{"compound": "GeC₃Si₁₂", "space_group": "R3", "method": "DFT-PBE", "calculated bandgap energy [eV]": 0.00}
{"compound": "GaNO₄", "space_group": "I4̄", "system": "(100) slab, 9.1 Å film", "method": "HSE06@PBE", "conduction band minimum below the vacuum level [eV]": 3.98}
{"compound": "InAlN2", "space_group": "P3m1", "system": "Si substituting for N (site 2 of 6), 1 in 18", "method": "DFT-PBEsol", "a-axis length [Å]": 3.363, "c lattice constant [Å]": 16.51, "doped-site bond distance d_avg, averaged over the 4 nearest neighbours [Å]": 2.367, "relative change in volume per atom [%]": 4.408}
{"compound": "ordered Ge₀.₅SiSn₀.₅C", "space_group": "P3m1", "system": "(112̄0) slab, 7.0 Å film", "method": "DFT-PBE", "valence band maximum below the vacuum level [eV]": 4.28}
{"compound": "ordered Cs₀.₅K₀.₅GeI₃", "space_group": "R3m", "method": "PET-MAD-S 1.6 (machine-learned potential)", "enthalpy of formation [eV per atom]": -1.03}
{"compound": "TiAu₄", "space_group": "C2/m", "system": "Cu incorporated on the Au sublattice (CuAu), 1 in 24", "method": "AM05", "remark": "doubtful: it includes the strain energy of another functional's geometry", "energy of substitution [eV]": 0.26}
{"compound": "YScN₂", "space_group": "P3m1", "system": "Mn incorporated on the Sc sublattice (MnSc) (site 3 of 3), 1 in 9", "method": "BLYP", "remark": "doubtful: the moment doesn't fit the electron count, so bands are partly filled on this k-mesh", "calculated E_gap (HOMO-LUMO) [eV]": 0.000}
{"compound": "SnGe2SeTe2", "space_group": "P3m1", "system": "(11-20) surface, 8.5 Å film", "method": "rSCAN", "remark": "doubtful: it includes the strain energy of another functional's geometry", "E_surf [J m⁻²]": 0.23}
{"compound": "Zr2S2TeSe", "system": "sheet", "method": "DFT-r2SCAN", "valence band maximum below the vacuum level [eV]": 5.59}
{"compound": "NiAg₃", "space_group": "P4/mmm", "method": "DFT-PBEsol", "enthalpy of formation [eV per atom]": 0.14}
{"compound": "Tl₂BiSbSe₄", "space_group": "C2/m", "system": "(010) slab, 10.5 Å film", "method": "DFT-PBEsol", "average nearest-neighbour interatomic distance [Å]": 2.874, "z_max − z_min of the slab's atomic positions [Å]": 8.495, "minimum distance between any two atoms [Å]": 2.698}
{"compound": "ordered In₀.₂₅Ga₀.₇₅Sb", "space_group": "Pmm2", "method": "DFT-PBEsol", "enthalpy of formation [eV per atom]": -0.10}